Calculated properties

r2SCAN with HSE06 band edges gives an Ag-on-Te antisite defect in Ag2O3Te [P2_1/c, No. 14] an unpaired electron number in the q = -1 state of 2.
r2SCAN with HSE06 band edges predicts that an Al substitutional on Ti in Ba2O8Si2Ti [P4bm, No. 100] has an unpaired electron number in the q = +1 state of 0.00.
r2SCAN with HSE06 band edges gives interstitial Se in Cu3SbSe3 [Pnma] an unpaired electron number in the q = 0 state of 0.00, an unpaired electron number in the q = -1 state of 1 and an unpaired electron number in the q = -2 state of 0.00.
r2SCAN with HSE06 band edges predicts that N on O's site in CaGeO3 wollastonite [P-1] (site 2i at 0.26 0.32 0.27) has an unpaired electron number in the q = +1 state of 0.00.
r2SCAN with HSE06 band edges gives a Pd self-interstitial in BaO8P2Pd [C2/m, No. 12] (remark: further charges may be stable) an unpaired electron number in the q = 0 state of 2.
r2SCAN with HSE06 band edges predicts that a Li-on-Ta antisite defect in β-Li3O4Ta has an unpaired electron number in the q = 0 state of 2.
r2SCAN with HSE06 band edges predicts that a Nb substitutional on Hf in pyrochlore Hf2La2O7 [Fd-3m, No. 227] has an unpaired electron number in the q = -1 state of 0.00.
r2SCAN with HSE06 band edges gives a N-on-Sn antisite defect in β-NaFeO2-type MgN2Sn an unpaired electron number in the q = +2 state of 1 and an unpaired electron number in the q = -1 state of 0.00.
r2SCAN with HSE06 band edges predicts that a Zr substitutional on Y in B3O6Y [Ibam, No. 72] has an unpaired electron number in the q = -1 state of 2.
r2SCAN with HSE06 band edges predicts that W vacancy in RbLaW2O8 [C2/m] (site 4i at 0.3 0 0.07) has an unpaired electron number in the q = +4 state of 2.
r2SCAN+rVV10 with HSE06 band edges gives a Mo substitutional on vanadium in AgVO3·H2O [Pnma, No. 62] an unpaired electron number in the q = -1 state of 2.
r2SCAN with HSE06 band edges gives an Y substitutional on Ba in AlBa3F9 [Pnma, No. 62] (site 4c at 0.17 0.25 0.54) (remark: further charges may be stable) an unpaired electron number in the q = -3 state of 2.